MACE-MPA-0 (machine-learned potential) predicts that Hf2WVO8 [C2/m, monoclinic] (-3% (001) biaxial strain) has a strain energy of 16.33 meV per atom and a half-trace of the in-plane stress tensor (compression negative) of -6.990 GPa.
DFT (LDA) gives PbSnSTe [C2/m] (+0.5% uniaxial strain along [010]) a strain energy of 0.133 meV per atom and a uniaxial stress (tension positive) of 0.312 GPa.
MACE-MPA-0 (machine-learned potential) gives cubic barium chloride [Fm-3m, cubic] (+0.5% strain applied along the [001] axis) a strain energy of 0.104 meV per atom and a uniaxial stress (tension positive) of 0.193 GPa.
rigid-ion Morse (force field) predicts that Ba2SrTi3O9 [Cmmm, orthorhombic] (-2.4% strain applied along the [010] axis) has a strain energy of 5.689 meV per atom and a uniaxial stress (tension positive) of -6.130 GPa.
GFN1-xTB (tight binding) predicts that rutile TiO2 [P42/mnm] (+1% biaxial strain in the (001) plane) has a strain energy of 1.308 meV per atom and a half-trace of the in-plane stress tensor (compression negative) of 2.265 GPa.
DFT-PBEsol predicts that PbGeCSi [Pm] (+1.5% biaxial strain in the (001) plane, other dimensions held) has a strain energy of 3.121 meV per atom and a half-trace of the in-plane stress tensor (compression negative) of 1.504 GPa.
rev-vdW-DF2 predicts that 3R-tungsten disulfide (-1% (10-10) biaxial strain) has a strain energy of 1.904 meV per atom and a half-trace of the in-plane stress tensor (compression negative) of -1.612 GPa.
PET-OMAD-S (machine-learned potential) predicts that Nb6InPb [Pm-3, cubic] (+1.5% (001) biaxial strain) has a strain energy of 5.584 meV per atom and a half-trace of the in-plane stress tensor (compression negative) of 3.155 GPa.
DFT-PBE predicts that lithium hafnate [C2/m, monoclinic] (+1% (001) biaxial strain) has a strain energy of 2.143 meV per atom and a half-trace of the in-plane stress tensor (compression negative) of 3.074 GPa.
SevenNet-l3i5 (machine-learned potential) predicts that ordered Sn0.5Si0.5O2 [C2221, orthorhombic] (+2.4% strain along the [100] axis, no transverse cell relaxation) has a strain energy of 0.521 meV per atom and a uniaxial stress (tension positive) of 0.397 GPa.
SevenNet-0+D3(BJ) (machine-learned potential) gives HAlO2 [Cmc21, orthorhombic] (+1.6% (010) biaxial strain) a strain energy of 4.263 meV per atom and a half-trace of the in-plane stress tensor (compression negative) of 5.317 GPa.
SevenNet-0 (machine-learned potential) gives InGaAlAs3 [P3m1, trigonal] ([0001], [11-20] shear strain component = +5.4%) a strain energy of 4.473 meV per atom and a tangential stress of 1.076 GPa.
DFT-PBEsol predicts that ordered Si0.5Ge0.5 [P3m1, trigonal] (+1.5% (11-20) biaxial strain) has a strain energy of 5.267 meV per atom and a half-trace of the in-plane stress tensor (compression negative) of 2.622 GPa.
PET-OMat-S (machine-learned potential) gives FePtNi4 [P3m1] (+1% biaxial strain in the (0001) plane, other dimensions held) a strain energy of 3.504 meV per atom and a half-trace of the in-plane stress tensor (compression negative) of 4.554 GPa.
DFT-PBEsol predicts that TiSn3S8 [R-3m, rhombohedral] (+1.5% (0001) biaxial strain) has a strain energy of 2.439 meV per atom and a half-trace of the in-plane stress tensor (compression negative) of 1.218 GPa.
PET-MAD-S 1.6 (machine-learned potential) predicts that WMoN2 [P-6m2] (+3.6% shear strain between [11-20] and [0001]) has a strain energy of 9.947 meV per atom and a tangential stress of 8.891 GPa.